DFT results

Within TASK, an extra oxygen atom in an interstitial position near the (001) Si/SiO2 boundary (atomistic model 3) (0.1 Å into the Si from interface 1, bonded to 2 Si at charge 0, bonded to 2 Si at charge -2) (remark: one site in one model; shallow levels aren't counted) is found to have a charge state stable for all Fermi levels in the Si band gap of 0.00 e.